Relaxed structures from a DFT study of an adatom of F on free-standing monolayer MoS2 (2H) under 2% biaxial compression

They can include metastable forms and reference structures, such as a clean host or a free molecule. Learned potentials proposed many of the starting structures, and made any amorphous part.

A slab (FMo36S72, charge +2, net moment 1 μB), relaxed in r2SCAN+rVV10:
109
Lattice="18.6531 0 0 -9.3265 16.154 0 0 0 19" pbc="T T F"
S 0.005 1.809 7.22
S 3.111 1.794 7.224
S 6.216 1.795 7.215
S 9.327 1.798 7.215
S 12.437 1.794 7.221
S 15.538 1.807 7.218
S -1.553 4.487 7.221
S 1.555 4.488 7.219
S 4.665 4.489 7.216
S 7.775 4.485 7.214
S 10.878 4.486 7.216
S 13.987 4.492 7.221
S -3.112 7.178 7.217
S 0.001 7.181 7.217
S 3.112 7.177 7.215
S 6.217 7.177 7.215
S 9.327 7.181 7.216
S 12.437 7.178 7.217
S -4.663 9.873 7.217
S -1.553 9.87 7.215
S 1.553 9.87 7.215
S 4.663 9.87 7.217
S 7.775 9.869 7.223
S 10.88 9.867 7.22
S -6.215 12.562 7.223
S -3.111 12.563 7.216
S 0 12.567 7.214
S 3.11 12.562 7.218
S 6.208 12.553 7.217
S 9.336 12.555 7.217
S -7.76 15.253 7.218
S -4.66 15.26 7.22
S -1.553 15.256 7.215
S 1.549 15.257 7.219
S 4.65 15.256 7.217
S 7.774 15.255 7.247
Mo 0.043 0.025 8.805
Mo 6.223 0.001 8.796
Mo 9.323 0.004 8.795
Mo 15.504 0.023 8.804
Mo -1.557 2.694 8.802
Mo 1.559 2.7 8.803
Mo 4.667 2.696 8.797
Mo 7.77 2.691 8.794
Mo 10.882 2.692 8.797
Mo 13.987 2.701 8.802
Mo -3.107 5.386 8.798
Mo 0.002 5.387 8.798
Mo 3.109 5.384 8.796
Mo 6.222 5.382 8.794
Mo 9.325 5.387 8.794
Mo 12.43 5.385 8.797
Mo -4.664 8.079 8.796
Mo -1.557 8.075 8.794
Mo 1.559 8.075 8.794
Mo 4.663 8.077 8.795
Mo 7.771 8.071 8.797
Mo 10.883 8.072 8.797
Mo -3.106 10.768 8.794
Mo -0.001 10.773 8.793
Mo 3.108 10.765 8.795
Mo 6.213 10.761 8.801
Mo 9.333 10.766 8.802
Mo 12.434 10.763 8.799
Mo 7.772 13.411 8.804
Mo -7.77 13.461 8.802
Mo -4.659 13.465 8.798
Mo -1.556 13.46 8.794
Mo 1.554 13.46 8.795
Mo 4.66 13.463 8.799
Mo -6.212 16.149 8.803
Mo 3.1 16.152 8.801
S 7.773 15.254 10.198
S 0.008 1.821 10.387
S 3.119 1.798 10.379
S 6.219 1.795 10.375
S 9.324 1.798 10.374
S 12.429 1.797 10.379
S 15.534 1.818 10.387
S -1.552 4.492 10.378
S 1.558 4.496 10.379
S 4.667 4.491 10.374
S 7.774 4.485 10.373
S 10.876 4.487 10.375
S 13.985 4.498 10.378
S -3.111 7.181 10.376
S 0.001 7.184 10.374
S 3.111 7.178 10.374
S 6.215 7.175 10.374
S 9.327 7.178 10.376
S 12.437 7.178 10.376
S -4.66 9.873 10.376
S -1.552 9.87 10.372
S 1.551 9.87 10.372
S 4.657 9.865 10.377
S 7.773 9.861 10.378
S 10.885 9.861 10.379
S 6.198 12.544 10.385
S 9.344 12.547 10.388
S -6.21 12.56 10.377
S -3.108 12.562 10.375
S -0.001 12.565 10.373
S 3.105 12.559 10.375
S -7.748 15.25 10.389
S -4.651 15.258 10.378
S -1.552 15.255 10.374
S 1.542 15.255 10.375
S 4.638 15.252 10.386
F 7.774 15.253 11.786

A slab (FMo36S72, charge +1), relaxed in r2SCAN+rVV10:
109
Lattice="18.6531 0 0 -9.3265 16.154 0 0 0 19" pbc="T T F"
S 0.005 1.809 7.217
S 3.111 1.796 7.221
S 6.219 1.796 7.216
S 9.326 1.796 7.218
S 12.434 1.795 7.224
S 15.539 1.809 7.219
S -1.555 4.49 7.222
S 1.558 4.491 7.219
S 4.665 4.487 7.216
S 7.772 4.486 7.216
S 10.879 4.486 7.218
S 13.986 4.49 7.221
S -3.11 7.179 7.218
S 0 7.18 7.218
S 3.11 7.179 7.217
S 6.218 7.177 7.216
S 9.325 7.177 7.216
S 12.434 7.178 7.217
S -4.663 9.87 7.217
S -1.554 9.872 7.218
S 1.554 9.872 7.218
S 4.661 9.867 7.219
S 7.772 9.869 7.221
S 10.883 9.866 7.218
S -6.214 12.562 7.22
S -3.107 12.564 7.218
S 0 12.565 7.219
S 3.106 12.563 7.222
S 6.208 12.552 7.214
S 9.337 12.551 7.215
S -7.758 15.254 7.215
S -4.658 15.257 7.219
S -1.553 15.257 7.218
S 1.551 15.258 7.221
S 4.65 15.255 7.219
S 7.772 15.257 7.24
Mo 0.042 0.023 8.8
Mo 6.221 0.002 8.795
Mo 9.324 0.002 8.797
Mo 15.506 0.023 8.801
Mo -1.554 2.695 8.8
Mo 1.558 2.701 8.8
Mo 4.667 2.694 8.796
Mo 7.772 2.693 8.794
Mo 10.878 2.693 8.798
Mo 13.987 2.701 8.802
Mo -3.112 5.387 8.798
Mo 0.002 5.387 8.797
Mo 3.112 5.386 8.795
Mo 6.219 5.384 8.793
Mo 9.325 5.383 8.794
Mo 12.431 5.385 8.797
Mo -4.665 8.076 8.795
Mo -1.555 8.077 8.795
Mo 1.555 8.077 8.796
Mo 4.664 8.073 8.795
Mo 7.772 8.073 8.795
Mo 10.88 8.073 8.795
Mo -3.109 10.769 8.795
Mo 0 10.769 8.796
Mo 3.108 10.766 8.797
Mo 6.212 10.762 8.799
Mo 9.333 10.762 8.798
Mo 12.436 10.765 8.796
Mo 7.773 13.414 8.798
Mo -7.77 13.46 8.797
Mo -4.66 13.462 8.796
Mo -1.554 13.462 8.796
Mo 1.552 13.463 8.798
Mo 4.662 13.46 8.798
Mo -6.209 16.152 8.799
Mo 3.101 16.152 8.802
S 7.775 15.254 10.191
S 0.009 1.821 10.382
S 3.117 1.799 10.376
S 6.22 1.797 10.373
S 9.324 1.797 10.375
S 12.428 1.799 10.378
S 15.537 1.82 10.384
S -1.554 4.494 10.375
S 1.56 4.497 10.375
S 4.667 4.488 10.373
S 7.772 4.487 10.372
S 10.877 4.488 10.374
S 13.984 4.497 10.377
S -3.11 7.182 10.374
S 0 7.182 10.374
S 3.11 7.179 10.373
S 6.218 7.176 10.373
S 9.325 7.176 10.373
S 12.434 7.179 10.373
S -4.662 9.871 10.373
S -1.555 9.872 10.373
S 1.553 9.871 10.374
S 4.659 9.863 10.375
S 7.772 9.863 10.375
S 10.886 9.862 10.375
S 6.203 12.545 10.381
S 9.344 12.544 10.38
S -6.212 12.56 10.373
S -3.107 12.563 10.374
S -0.001 12.563 10.375
S 3.105 12.561 10.375
S -7.745 15.25 10.381
S -4.653 15.256 10.375
S -1.555 15.257 10.374
S 1.545 15.256 10.378
S 4.641 15.25 10.382
F 7.779 15.249 11.786

A slab (FMo36S72, net moment 1 μB), relaxed in r2SCAN+rVV10:
109
Lattice="18.6531 0 0 -9.3265 16.154 0 0 0 19" pbc="T T F"
S -0.001 1.793 7.088
S 3.106 1.795 7.081
S 6.216 1.796 7.076
S 9.325 1.795 7.074
S 12.436 1.795 7.075
S 15.545 1.796 7.078
S -1.552 4.485 7.083
S 1.554 4.485 7.084
S 4.662 4.488 7.079
S 7.77 4.489 7.075
S 10.88 4.488 7.074
S 13.991 4.489 7.076
S -3.107 7.179 7.077
S 0.002 7.178 7.081
S 3.109 7.18 7.082
S 6.217 7.181 7.079
S 9.325 7.181 7.076
S 12.436 7.18 7.075
S -4.662 9.872 7.076
S -1.552 9.871 7.078
S 1.557 9.871 7.081
S 4.665 9.874 7.084
S 7.77 9.875 7.081
S 10.882 9.872 7.076
S -6.217 12.564 7.078
S -3.107 12.563 7.076
S 0.002 12.563 7.078
S 3.112 12.564 7.083
S 6.219 12.566 7.088
S 9.327 12.566 7.082
S -7.773 15.256 7.082
S -4.663 15.256 7.076
S -1.554 15.256 7.075
S 1.554 15.255 7.076
S 4.663 15.256 7.078
S 7.776 15.255 7.083
Mo 3.113 -0.001 8.656
Mo 6.219 0 8.652
Mo 9.326 0 8.651
Mo 12.431 0.001 8.653
Mo 15.538 0.004 8.651
Mo 1.554 2.692 8.663
Mo 4.663 2.693 8.655
Mo 7.772 2.693 8.651
Mo 10.88 2.693 8.65
Mo 13.987 2.696 8.653
Mo 17.097 2.691 8.662
Mo -3.109 5.385 8.655
Mo 0 5.385 8.66
Mo 3.109 5.385 8.659
Mo 6.218 5.385 8.655
Mo 9.326 5.385 8.651
Mo 12.435 5.386 8.651
Mo -4.662 8.077 8.653
Mo -1.553 8.077 8.656
Mo 1.555 8.077 8.658
Mo 4.664 8.077 8.659
Mo 7.772 8.077 8.655
Mo 10.882 8.077 8.652
Mo -6.216 10.768 8.654
Mo -3.107 10.769 8.653
Mo 0.001 10.769 8.656
Mo 3.109 10.77 8.66
Mo 6.218 10.77 8.663
Mo 9.33 10.767 8.655
Mo -7.769 13.46 8.658
Mo -4.661 13.461 8.654
Mo -1.553 13.462 8.653
Mo 1.555 13.462 8.655
Mo 4.664 13.464 8.662
Mo 7.779 13.46 8.669
Mo -9.322 16.149 8.669
S 0 1.801 10.244
S 3.112 1.793 10.235
S 6.219 1.795 10.229
S 9.326 1.796 10.228
S 12.432 1.797 10.229
S 15.538 1.803 10.235
S -1.556 4.489 10.236
S 1.555 4.489 10.237
S 4.665 4.487 10.233
S 7.773 4.487 10.229
S 10.88 4.488 10.228
S 13.987 4.49 10.231
S -3.109 7.18 10.231
S 0 7.181 10.235
S 3.11 7.179 10.235
S 6.22 7.179 10.233
S 9.328 7.179 10.229
S 12.436 7.179 10.229
S -4.662 9.871 10.23
S -1.554 9.872 10.232
S 1.554 9.872 10.235
S 4.663 9.871 10.237
S 7.776 9.87 10.235
S 10.885 9.869 10.231
S -6.213 12.562 10.233
S -3.107 12.564 10.23
S 0 12.565 10.231
S 3.107 12.566 10.236
S 6.213 12.562 10.243
S 9.337 12.552 10.237
S 7.794 15.244 10.212
S -7.756 15.254 10.238
S -4.658 15.255 10.231
S -1.554 15.257 10.229
S 1.551 15.258 10.231
S 4.653 15.259 10.235
F 8.357 14.911 11.926

A slab (FMo36S72, net moment 1 μB), relaxed in r2SCAN+rVV10:
109
Lattice="18.6531 0 0 -9.3265 16.154 0 0 0 19" pbc="T T F"
S 0.002 1.79 7.083
S 3.111 1.787 7.082
S 6.221 1.788 7.081
S 9.33 1.788 7.08
S 12.44 1.787 7.082
S 15.55 1.79 7.082
S -1.551 4.483 7.079
S 1.557 4.483 7.077
S 4.667 4.48 7.077
S 7.776 4.48 7.077
S 10.885 4.48 7.077
S 13.994 4.484 7.077
S -3.105 7.176 7.077
S 0.003 7.176 7.077
S 3.112 7.175 7.076
S 6.221 7.173 7.075
S 9.331 7.173 7.075
S 12.44 7.175 7.076
S -4.659 9.869 7.079
S -1.551 9.87 7.079
S 1.558 9.869 7.079
S 4.665 9.867 7.077
S 7.776 9.867 7.077
S 10.886 9.867 7.077
S -6.215 12.562 7.084
S -3.106 12.562 7.083
S 0.004 12.562 7.082
S 3.114 12.562 7.084
S 6.22 12.559 7.079
S 9.332 12.559 7.079
S -7.77 15.252 7.089
S -4.662 15.252 7.085
S -1.551 15.252 7.083
S 1.56 15.252 7.085
S 4.669 15.252 7.088
S 7.776 15.256 7.083
Mo 0.002 0.001 8.67
Mo 15.55 0.001 8.669
Mo -1.551 2.691 8.658
Mo 1.559 2.692 8.656
Mo 4.667 2.687 8.657
Mo 7.776 2.687 8.656
Mo 10.885 2.687 8.656
Mo 13.993 2.692 8.656
Mo -3.105 5.382 8.654
Mo 0.004 5.382 8.655
Mo 3.113 5.38 8.653
Mo 6.221 5.379 8.653
Mo 9.33 5.379 8.653
Mo 12.439 5.381 8.653
Mo -4.66 8.073 8.654
Mo -1.551 8.074 8.655
Mo 1.558 8.073 8.654
Mo 4.667 8.071 8.653
Mo 7.776 8.07 8.652
Mo 10.885 8.071 8.652
Mo -6.214 10.764 8.657
Mo -3.105 10.765 8.657
Mo 0.004 10.765 8.657
Mo 3.113 10.764 8.657
Mo 6.22 10.76 8.655
Mo 9.332 10.76 8.655
Mo 7.776 13.45 8.652
Mo -7.77 13.456 8.663
Mo -4.66 13.457 8.661
Mo -1.551 13.457 8.66
Mo 1.558 13.457 8.661
Mo 4.669 13.456 8.663
Mo -6.215 16.149 8.664
Mo -3.105 16.15 8.66
Mo 0.004 16.15 8.66
Mo 3.113 16.149 8.663
S 0.009 1.805 10.238
S 3.112 1.794 10.236
S 6.221 1.792 10.235
S 9.33 1.792 10.234
S 12.439 1.794 10.236
S 15.542 1.805 10.237
S -1.551 4.487 10.233
S 1.559 4.487 10.232
S 4.667 4.484 10.231
S 7.776 4.483 10.23
S 10.885 4.484 10.23
S 13.992 4.487 10.232
S -3.105 7.176 10.231
S 0.004 7.176 10.231
S 3.113 7.175 10.23
S 6.222 7.174 10.229
S 9.33 7.174 10.229
S 12.439 7.175 10.23
S -4.66 9.866 10.233
S -1.551 9.867 10.233
S 1.558 9.866 10.233
S 4.666 9.863 10.232
S 7.776 9.863 10.23
S 10.885 9.863 10.232
S 6.218 12.55 10.236
S 9.333 12.55 10.236
S -6.214 12.557 10.237
S -3.105 12.558 10.237
S 0.003 12.559 10.237
S 3.113 12.557 10.237
S -7.765 15.249 10.245
S 4.663 15.249 10.244
S -4.658 15.252 10.239
S -1.551 15.252 10.237
S 1.557 15.252 10.238
S 7.776 15.278 10.211
F 7.776 15.927 11.925

A slab (FMo36S72, net moment 1 μB), relaxed in r2SCAN+rVV10:
109
Lattice="18.6531 0 0 -9.3265 16.154 0 0 0 19" pbc="T T F"
S -0.006 1.796 7.087
S 3.1 1.798 7.08
S 6.21 1.799 7.075
S 9.32 1.798 7.073
S 12.43 1.798 7.074
S 15.54 1.799 7.077
S -1.558 4.488 7.082
S 1.548 4.488 7.083
S 4.656 4.491 7.078
S 7.765 4.491 7.074
S 10.875 4.491 7.073
S 13.985 4.492 7.075
S -3.112 7.182 7.077
S -0.004 7.181 7.08
S 3.104 7.182 7.081
S 6.211 7.184 7.078
S 9.319 7.184 7.075
S 12.431 7.183 7.074
S -4.667 9.875 7.075
S -1.558 9.874 7.077
S 1.551 9.874 7.08
S 4.659 9.876 7.083
S 7.765 9.878 7.08
S 10.877 9.875 7.075
S -6.223 12.567 7.077
S -3.113 12.566 7.075
S -0.004 12.566 7.076
S 3.106 12.567 7.081
S 6.214 12.569 7.087
S 9.322 12.569 7.081
S -7.779 15.258 7.081
S -4.668 15.258 7.075
S -1.56 15.259 7.074
S 1.548 15.258 7.075
S 4.657 15.258 7.077
S 7.77 15.258 7.082
Mo 10.874 2.696 8.649
Mo 3.107 0.001 8.655
Mo 6.213 0.003 8.651
Mo 9.32 0.003 8.65
Mo 12.425 0.004 8.652
Mo 15.532 0.007 8.65
Mo 1.548 2.695 8.662
Mo 4.658 2.695 8.654
Mo 7.766 2.696 8.65
Mo 13.982 2.699 8.652
Mo 17.092 2.694 8.661
Mo -0.005 5.387 8.659
Mo 3.104 5.387 8.658
Mo 6.212 5.388 8.654
Mo 9.321 5.388 8.65
Mo 12.429 5.388 8.65
Mo 15.538 5.388 8.654
Mo -1.559 8.079 8.655
Mo 1.55 8.08 8.657
Mo 4.658 8.08 8.657
Mo 7.767 8.08 8.654
Mo 10.876 8.08 8.651
Mo 13.985 8.08 8.652
Mo -3.113 10.772 8.652
Mo -0.005 10.772 8.655
Mo 3.104 10.772 8.658
Mo 6.212 10.773 8.661
Mo 9.325 10.77 8.654
Mo 12.432 10.771 8.653
Mo -7.775 13.463 8.657
Mo -4.667 13.464 8.653
Mo -1.559 13.464 8.652
Mo 1.549 13.465 8.654
Mo 4.658 13.466 8.661
Mo 7.773 13.463 8.668
Mo 9.326 16.152 8.668
S -0.006 1.803 10.243
S 3.107 1.796 10.234
S 6.214 1.797 10.229
S 9.32 1.799 10.227
S 12.426 1.8 10.228
S 15.532 1.806 10.234
S -1.562 4.492 10.235
S 1.55 4.492 10.236
S 4.66 4.489 10.232
S 7.768 4.49 10.228
S 10.875 4.491 10.227
S 13.981 4.493 10.23
S -3.115 7.183 10.23
S -0.006 7.183 10.234
S 3.104 7.182 10.234
S 6.214 7.182 10.232
S 9.322 7.182 10.228
S 12.43 7.182 10.228
S -4.667 9.874 10.229
S -1.56 9.875 10.231
S 1.548 9.875 10.234
S 4.657 9.874 10.236
S 7.77 9.873 10.234
S 10.879 9.872 10.23
S -6.219 12.565 10.232
S -3.113 12.567 10.229
S -0.006 12.568 10.23
S 3.101 12.568 10.235
S 6.207 12.565 10.242
S 9.331 12.555 10.236
S 7.788 15.247 10.209
S -7.762 15.257 10.237
S -4.664 15.258 10.23
S -1.559 15.26 10.228
S 1.545 15.261 10.229
S 4.648 15.262 10.234
F 8.342 14.921 11.927

A slab (FMo36S72, charge +1), relaxed in HSE06:
109
Lattice="18.5239 0 0 -9.262 16.0422 0 0 0 19" pbc="T T F"
S 0.006 1.796 7.231
S 3.09 1.784 7.234
S 6.176 1.784 7.228
S 9.262 1.783 7.229
S 12.349 1.783 7.236
S 15.431 1.796 7.232
S -1.544 4.458 7.234
S 1.547 4.461 7.231
S 4.633 4.456 7.228
S 7.719 4.455 7.227
S 10.804 4.455 7.229
S 13.889 4.46 7.232
S -3.088 7.13 7.23
S 0 7.13 7.23
S 3.088 7.13 7.229
S 6.175 7.128 7.227
S 9.261 7.127 7.227
S 12.349 7.129 7.228
S -4.63 9.802 7.229
S -1.543 9.804 7.23
S 1.543 9.803 7.23
S 4.629 9.799 7.23
S 7.718 9.801 7.232
S 10.808 9.797 7.229
S -6.172 12.476 7.232
S -3.086 12.477 7.229
S 0 12.478 7.23
S 3.086 12.477 7.234
S 6.166 12.465 7.229
S 9.272 12.464 7.228
S -7.704 15.15 7.23
S -4.625 15.152 7.231
S -1.543 15.151 7.229
S 1.539 15.152 7.233
S 4.618 15.15 7.232
S 7.719 15.151 7.266
Mo 0.044 0.024 8.809
Mo 6.178 0.002 8.799
Mo 9.26 0.002 8.8
Mo 15.395 0.025 8.81
Mo -1.543 2.676 8.805
Mo 1.547 2.684 8.804
Mo 4.635 2.676 8.799
Mo 7.719 2.674 8.797
Mo 10.803 2.675 8.801
Mo 13.891 2.683 8.805
Mo -3.09 5.35 8.801
Mo 0.002 5.35 8.801
Mo 3.091 5.349 8.798
Mo 6.176 5.347 8.797
Mo 9.261 5.346 8.797
Mo 12.346 5.349 8.799
Mo -4.632 8.021 8.798
Mo -1.544 8.021 8.798
Mo 1.544 8.021 8.798
Mo 4.632 8.018 8.798
Mo 7.718 8.017 8.798
Mo 10.805 8.017 8.798
Mo -6.174 10.691 8.799
Mo -3.087 10.695 8.798
Mo 0 10.695 8.799
Mo 3.087 10.692 8.8
Mo 6.168 10.687 8.802
Mo 9.269 10.687 8.802
Mo 7.72 13.317 8.806
Mo -7.716 13.366 8.802
Mo -4.627 13.369 8.8
Mo -1.543 13.369 8.799
Mo 1.541 13.37 8.801
Mo 4.631 13.367 8.803
Mo -6.164 16.04 8.803
Mo 3.079 16.04 8.805
S 7.721 15.148 10.198
S 0.011 1.811 10.38
S 3.097 1.788 10.371
S 6.178 1.784 10.368
S 9.259 1.784 10.369
S 12.341 1.788 10.372
S 15.428 1.811 10.381
S -1.544 4.464 10.37
S 1.55 4.467 10.371
S 4.635 4.458 10.368
S 7.718 4.456 10.367
S 10.802 4.458 10.368
S 13.887 4.467 10.372
S -3.088 7.133 10.368
S 0 7.133 10.368
S 3.088 7.13 10.367
S 6.175 7.126 10.367
S 9.262 7.126 10.367
S 12.348 7.13 10.368
S -4.629 9.802 10.368
S -1.544 9.804 10.367
S 1.542 9.803 10.368
S 4.625 9.794 10.37
S 7.718 9.793 10.369
S 10.812 9.793 10.369
S -6.168 12.473 10.368
S -3.085 12.476 10.368
S -0.002 12.476 10.369
S 3.083 12.474 10.369
S 6.157 12.454 10.377
S 9.283 12.453 10.377
S -7.686 15.144 10.378
S 4.603 15.145 10.379
S -4.619 15.15 10.37
S -1.543 15.151 10.368
S 1.532 15.15 10.372
F 7.725 15.142 11.773

A slab (FMo36S72, net moment 1 μB), relaxed in HSE06:
109
Lattice="18.5239 0 0 -9.262 16.0422 0 0 0 19" pbc="T T F"
S -0.001 1.777 7.1
S 3.083 1.782 7.09
S 6.172 1.783 7.083
S 9.261 1.782 7.08
S 12.35 1.782 7.083
S 15.438 1.783 7.088
S -1.542 4.452 7.091
S 1.543 4.453 7.092
S 4.629 4.456 7.086
S 7.716 4.457 7.082
S 10.805 4.457 7.08
S 13.894 4.457 7.083
S -3.085 7.129 7.084
S 0.002 7.128 7.088
S 3.088 7.13 7.089
S 6.173 7.131 7.086
S 9.26 7.132 7.083
S 12.35 7.13 7.081
S -4.63 9.803 7.083
S -1.541 9.802 7.085
S 1.546 9.803 7.088
S 4.633 9.806 7.092
S 7.716 9.807 7.09
S 10.806 9.804 7.084
S -6.176 12.478 7.087
S -3.086 12.476 7.083
S 0.002 12.476 7.085
S 3.092 12.477 7.091
S 6.179 12.48 7.101
S 9.261 12.48 7.096
S -7.722 15.15 7.095
S -4.631 15.15 7.084
S -1.544 15.15 7.082
S 1.543 15.149 7.083
S 4.631 15.149 7.088
S 7.723 15.148 7.102
Mo 9.261 0 8.65
Mo 7.718 2.674 8.65
Mo 10.804 2.674 8.649
Mo 9.261 5.348 8.65
Mo 12.349 5.348 8.649
Mo 3.092 -0.002 8.657
Mo 6.176 0 8.651
Mo 12.345 0 8.653
Mo 15.429 0.004 8.655
Mo 1.543 2.673 8.663
Mo 4.631 2.674 8.654
Mo 13.89 2.677 8.653
Mo 16.979 2.673 8.663
Mo -3.088 5.347 8.654
Mo 0 5.347 8.659
Mo 3.088 5.347 8.657
Mo 6.174 5.347 8.653
Mo -4.63 8.02 8.651
Mo -1.543 8.02 8.654
Mo 1.544 8.021 8.657
Mo 4.631 8.021 8.658
Mo 7.718 8.021 8.655
Mo 10.806 8.02 8.651
Mo -6.173 10.693 8.653
Mo -3.086 10.694 8.652
Mo 0.001 10.694 8.655
Mo 3.088 10.695 8.659
Mo 6.175 10.695 8.664
Mo 9.265 10.692 8.657
Mo -7.715 13.366 8.661
Mo -4.629 13.367 8.653
Mo -1.543 13.368 8.651
Mo 1.543 13.369 8.655
Mo 4.631 13.37 8.664
Mo 7.725 13.366 8.678
Mo -9.257 16.038 8.677
S 0 1.791 10.238
S 3.092 1.781 10.227
S 6.177 1.782 10.22
S 9.261 1.783 10.218
S 12.345 1.785 10.22
S 15.428 1.792 10.228
S -1.546 4.459 10.227
S 1.545 4.458 10.228
S 4.633 4.455 10.224
S 7.719 4.455 10.219
S 10.805 4.456 10.218
S 13.89 4.459 10.221
S -3.088 7.13 10.222
S -0.001 7.131 10.225
S 3.088 7.129 10.226
S 6.176 7.128 10.224
S 9.264 7.128 10.22
S 12.35 7.129 10.219
S -4.629 9.802 10.221
S -1.544 9.803 10.222
S 1.542 9.803 10.226
S 4.629 9.801 10.229
S 7.722 9.8 10.228
S 10.81 9.799 10.223
S -6.168 12.474 10.225
S -3.085 12.476 10.221
S -0.001 12.478 10.222
S 3.083 12.478 10.228
S 6.167 12.472 10.238
S 9.275 12.462 10.233
S -7.699 15.148 10.232
S -4.625 15.149 10.223
S 7.738 15.14 10.219
S -1.543 15.151 10.219
S 1.539 15.152 10.222
S 4.619 15.153 10.229
F 8.294 14.82 11.92

A slab (FMo36S72, charge -1), relaxed in r2SCAN+rVV10:
109
Lattice="18.6531 0 0 -9.3265 16.154 0 0 0 19" pbc="T T F"
S 0.001 1.792 7.069
S 3.105 1.798 7.062
S 6.216 1.793 7.067
S 9.327 1.792 7.067
S 12.438 1.794 7.065
S 15.55 1.799 7.06
S -1.551 4.487 7.069
S 1.553 4.487 7.07
S 4.662 4.488 7.067
S 7.771 4.487 7.067
S 10.883 4.488 7.066
S 13.993 4.489 7.066
S -3.107 7.181 7.07
S 0 7.18 7.072
S 3.108 7.18 7.07
S 6.216 7.18 7.067
S 9.327 7.181 7.065
S 12.439 7.181 7.067
S -4.662 9.874 7.071
S -1.554 9.872 7.073
S 1.554 9.872 7.072
S 4.663 9.874 7.07
S 7.767 9.874 7.06
S 10.887 9.874 7.061
S -6.22 12.566 7.071
S -3.11 12.562 7.072
S 0 12.562 7.071
S 3.11 12.562 7.07
S 6.221 12.565 7.068
S 9.328 12.574 7.062
S -4.663 15.25 7.063
S -7.779 15.251 7.063
S -1.554 15.253 7.068
S 1.555 15.253 7.067
S 4.664 15.25 7.06
S 7.781 15.252 7.061
Mo -1.551 2.691 8.644
Mo 1.554 2.69 8.645
Mo 4.661 2.691 8.641
Mo 7.772 2.691 8.643
Mo 10.883 2.691 8.642
Mo 13.994 2.692 8.639
Mo -3.107 5.385 8.645
Mo 0.001 5.385 8.647
Mo 3.108 5.385 8.646
Mo 6.217 5.385 8.643
Mo 9.327 5.385 8.642
Mo 12.438 5.386 8.643
Mo -4.662 8.078 8.646
Mo -1.554 8.077 8.648
Mo 1.554 8.077 8.648
Mo 4.663 8.078 8.645
Mo 7.772 8.08 8.639
Mo 10.882 8.08 8.64
Mo -6.218 10.771 8.645
Mo -3.108 10.769 8.649
Mo 0 10.768 8.649
Mo 3.109 10.769 8.647
Mo 6.219 10.772 8.644
Mo 9.327 10.777 8.626
Mo -4.665 13.46 8.646
Mo -1.555 13.46 8.647
Mo 1.556 13.46 8.646
Mo 4.666 13.461 8.644
Mo 9.326 16.145 8.65
Mo -6.224 16.15 8.629
Mo -3.111 16.151 8.642
Mo 0.001 16.152 8.644
Mo 3.112 16.152 8.639
Mo 6.226 16.15 8.625
Mo 7.781 13.467 8.65
Mo 10.873 13.466 8.652
S 0 1.788 10.224
S 3.105 1.784 10.217
S 6.215 1.793 10.217
S 9.328 1.794 10.219
S 12.441 1.793 10.215
S 15.55 1.784 10.214
S -1.554 4.484 10.222
S 1.555 4.484 10.222
S 4.663 4.484 10.22
S 7.773 4.487 10.219
S 10.882 4.487 10.218
S 13.992 4.484 10.219
S -3.109 7.179 10.223
S 0.001 7.179 10.225
S 3.11 7.179 10.223
S 6.221 7.182 10.22
S 9.327 7.184 10.216
S 12.433 7.182 10.22
S -4.666 9.873 10.223
S -1.554 9.872 10.226
S 1.556 9.872 10.225
S 4.667 9.874 10.222
S 7.78 9.882 10.215
S 10.872 9.881 10.215
S -6.224 12.567 10.225
S -3.112 12.565 10.224
S 0.001 12.565 10.224
S 3.113 12.566 10.222
S 6.225 12.568 10.223
S 9.326 12.577 10.236
S -7.781 15.252 10.234
S -4.675 15.258 10.217
S -1.557 15.257 10.221
S 1.559 15.257 10.22
S 4.677 15.258 10.213
S 7.782 15.25 10.233
F 9.309 14.343 11.94
